Calculated properties

Within r²SCAN on r²SCAN+rVV10 geometries, an isolated slab with 6 metal-atom layers built from bulk antipolar Pbca ZrO2 in the (100) orientation (indexed with a = 10.1 Å, b = 5.3 Å, c = 5.1 Å, coverage of 2 HCl per 27 Å² on each surface) (remark: not checked against measurements; sensitive to the arrangement of H) is found to have a magnitude of the vacuum potential step across the slab of 0.01 eV.
a free-standing (100) film of 6 cation layers cut from polar orthorhombic (Pca21) HfO2 (polar axis c, with 2 HCl taken up on each face per 25 Å² cell) was studied in r²SCAN on r²SCAN+rVV10 geometries (remark: not checked against measurements; sensitive to the arrangement of H), where its magnitude of the vacuum potential step across the slab equals 0.00 eV.
Within LDA on r²SCAN+rVV10 geometries, a t-Hf0.5Zr0.5O2 (101) slab in vacuum (P42/nmc, 5 cation layers) (indexed using lattice parameters 3.6, 3.6 and 5.2 Å, alternating planes of hafnium and zirconium, uptake of 1 NH3 per 45 Å² cell on each face) (remark: not checked against measurements; it may have no barrier to the lower form; sensitive to the arrangement of H; only metastable) is found to have a magnitude of the vacuum potential step across the slab of 0.19 eV.